According to MACE-MPA-0 (machine-learned potential), the cadmium nickel oxide CdNi$_2$O$_4$ [#227] has a volume of 11 Å³ per atom.
According to PET-OMat-S+D3(BJ) (machine-learned potential), the indium gallium phosphide InGa$_5$P$_6$ [#8] has a bulk modulus of 78 GPa.
At the PET-OMAD-S (machine-learned potential) level, GaAl2 [P-3m1] (-1.5% uniaxial strain along [0001]) (remark: without LO-TO splitting) shows a highest zone-center phonon frequency of 288 cm⁻¹.
According to DFT (PBEsol), the platinum zinc oxide Pt$_3$ZnO$_6$ [#65] (under uniaxial strain of +1.5% in the [100] direction, other dimensions fixed) (remark: doubtful: the gap is so narrow that the bands may be inverted) has a mean electron effective mass of 0.62 electron masses.
At the DFT-LDA level, 4H-Ge [P63/mmc] shows a shear modulus (Hill average) of 53.81 GPa, a Young's modulus (Hill average) of 129.7 GPa, an elastic constant C11 of 149.7 GPa, an elastic constant C12 of 39.16 GPa, an elastic constant C13 of 28.11 GPa and an elastic constant C33 of 169.2 GPa. When Ge (Fd-3m) is measured, the shear modulus is 54.6 GPa and the Young's modulus is 131.6 GPa (isotropic aggregate from single-crystal elastic data).
At the DFT (PBEsol) level, intermetallic AgCu$_2$Sn [#25] (under uniaxial strain of -2.25% in the [001] direction, other dimensions fixed) (remark: doubtful) shows a density of states within about 0.2 eV of the Fermi level of 0.272 states/eV per atom.
According to PET-OMAD-S (machine-learned potential), the zirconium tungsten hafnium carbide ZrWHfC$_3$ [#156] has a lowest optical phonon at the zone centre (negative if imaginary) of 104.3 cm⁻¹.
At the DFT (PBE) level, a sheet of TiSSe (cell parameters taken from SnSSe) shows an ionization potential of 6.0 eV.
At the DFT (PBEsol) level, Al$_3$AsSb$_2$ [#156] shows an elastic constant C13 of 31.90 GPa, an elastic constant C33 of 113.7 GPa and an elastic constant C44 of 27.48 GPa.
According to DFT (PBE), LuAu2 [I4/mmm] has a formation energy of -0.9 eV per atom.
According to DFT (PBEsol), Ba$_2$Mn$_3$As$_2$O$_2$ [#119] (-2% [110] uniaxial strain) has a mean transverse strain of 0.586 %.
According to DFT (PBEsol), the indium gallium arsenide InGaAs$_2$ [#8] (under uniaxial strain of +2.4% in the [010] direction, other dimensions fixed) has a calculated band gap of 0.0 eV. Experimentally, Ga0.5In0.5As (alloy) has a band gap of 0.8 eV (polycrystal, 100 K, direct, n = 5e16 to 2.5e18 cm-3, photoconductivity).
According to MACE-MPA-0 (machine-learned potential), the scandium manganese cobalt telluride Sc$_{12}$MnCoTe$_4$ [#189] ((0001)-plane biaxial strain: +2.25%, cell clamped out of plane) has an energy relative to the unstrained cell of 8.937 meV/atom and a mean in-plane stress, positive in tension of 2.783 GPa.
At the DFT (PBE) level, CaCu5-type LaCo$_5$ [#191] (ε$_{biax}$ = +1.5% in the (0001) plane) shows a strain normal to the (0001) plane of -1.548 %.
At the SevenNet-0 (machine-learned potential) level, the strontium lead hafnium oxide SrPbHf$_2$O$_6$ [#121] shows a formation energy of -3.0 eV per atom.
According to DFT (PBEsol), a sheet of lead cadmium bromide PbCdBr$_4$ has an electron affinity of 3.7 eV.
According to DFT (r2SCAN), strontium aluminum niobate (Sr$_2$AlNbO$_6$) [#123] has a volume of 12 Å³ per atom.
According to DFT-LDA, intermetallic TaMnRuAl [#216] has a density of 11.26 g/cm³, a mean distance to the nearest neighbour of 2.593 Å, a lattice constant a of 5.989 Å and a mean distance from the Ru site to its 8 nearest neighbours of 2.593 Å.
According to DFT (PBEsol), Ge5Si [Imm2] (+1% biaxial strain in the (001) plane, other dimensions held) (remark: without LO-TO splitting) has a highest zone-center phonon frequency of 379 cm⁻¹.
At the PET-OMAD-S (machine-learned potential) level, MoWN2 [P-3m1] (-2.4% uniaxial strain along [0001]) shows a volume of 10 Å³ per atom.
According to DFT (PBE), CaCd2As2 [P-3m1] (-1.5% biaxial strain in the (0001) plane) has a lowest optical phonon at the zone centre (negative if imaginary) of 64.47 cm⁻¹.
At the rVV10 level, W4SeTe7 [P3m1] (remark: doubtful: it includes the strain energy of another functional's geometry) shows a formation energy of 0.0 eV per atom.
According to DFT (PBEsol), CaMgAsI [#25] has a mean electron effective mass of 0.20 electron masses.
According to PET-MAD-S 1.6 (machine-learned potential), zinc tin nitride (ZnSnN$_2$) [#160] has a volume of 14 Å³ per atom.